Calculated properties

reaction RuO(dmpd)* → RuO* + dmpd* on Ru(10-11), dmpd: 2,4-dimethylpentadienyl by rev-vdW-DF2 (remark: this method puts whole depositions too far uphill) -> reaction energy at infinite separation of the adsorbed species -0.31 eV
cyclo[C(CHCH$_{2}$)CHCHCHCH]_ads → cyclo[C(CHCH)CHCHCHCH]_ads + H_ads at the molybdenum (110) surface by optB88-vdW//rev-vdW-DF2 (remark: not checked against measurements) -> reaction energy at infinite separation of the adsorbed species -0.33 eV